{"formula": "IrPd on top of a-ZrO2", "xc": "r2SCAN", "remark": "a learned potential made the glass", "separated-electrode WF [eV]": 4.68, "W_sep (unrelaxed) [J m⁻²]": 1.20}
{"formula": "NiSb on top of a-ZrO2", "xc": "r2SCAN", "remark": "a learned potential made the glass", "separated-electrode WF [eV]": 4.53, "W_sep (unrelaxed) [J m⁻²]": 0.197}
{"formula": "CaNi on top of a-ZrO2", "xc": "r2SCAN", "remark": "a learned potential made the glass", "separated-electrode WF [eV]": 2.87, "W_sep (unrelaxed) [J m⁻²]": 2.81}
{"formula": "Ba3Ca on top of a-ZrO2", "xc": "r2SCAN", "remark": "a learned potential made the glass", "separated-electrode WF [eV]": 2.50}